According to HSE06@PBE, In<sub>2</sub>GaAlP<sub>4</sub> (Cm) has a theoretical band gap of 2.0 eV. In the lab, Al0.25Ga0.25In0.5P (alloy, F-43m) shows a band gap of 2.25 eV (disordered alloy, at direct-indirect crossover composition).